Computed values

Sc₄As₃Se (Pm3̄m)
functional: r2SCAN meta-GGA
shear elastic modulus: 63.8 GPa
elastic modulus: 156 GPa
Poisson's ratio σ: 0.22
volumetric mass density: 4.92 g/cm³
modulus of hydrostatic compression: 92.7 GPa
Ranganathan–Ostoja-Starzewski anisotropy index: 0.38

Sr4Pd3Cu (Pmm2)
functional: r2SCAN meta-GGA
shear elastic modulus: 19.7 GPa
elastic modulus: 50.6 GPa
Poisson's ratio σ: 0.29
volumetric mass density: 5.54 g/cm³
modulus of hydrostatic compression: 39.1 GPa
Ranganathan–Ostoja-Starzewski anisotropy index: 0.29